First-principles data

Crystal, Symmetry, Case, Method, "MLIP adsorption energy of O (MLIP-relaxed structure, no DFT relaxation) [eV]"
MnCoGe, P63mc, "(0001) surface, slab: large", "learned potential, on a structure that it relaxed and DFT didn't", -1.276